Calculated properties

PBE gives Ni₄PtGeSi₂ (Pmm2) (SL with (m, n) = (1, 1)) a mean separation ⟨d⟩ between platinum and its 10 closest neighbors of 2.650 Å.
PBE gives PtPdSi₂ (P2₁/m) a mean separation ⟨d⟩ between platinum and its 10 closest neighbors of 2.687 Å.
PBE gives PdPtNi2Ge4 (Pm) (1 + 1 superlattice) a mean separation ⟨d⟩ between platinum and its 10 closest neighbors of 2.726 Å and a mean separation ⟨d⟩ between palladium and its 10 closest neighbors of 2.731 Å.
r2SCAN predicts that PdPtGeSi (Pm) (SL with (m, n) = (1, 1)) has a mean separation ⟨d⟩ between platinum and its 10 closest neighbors of 2.709 Å and a mean separation ⟨d⟩ between palladium and its 10 closest neighbors of 2.712 Å.